Simulation summary

F2 I1 Na1 [No. 194]; PET-MAD-S 1.6 (machine-learned potential) (remark: without LO-TO splitting); maximum zone-center phonon frequency (no LO-TO splitting): 471 cm^-1
NiCu2In4 [R-3m], +3% biaxial strain in the (0001) plane; r2SCAN-L (remark: doubtful); E(ε) − E(0): 8.216 meV/atom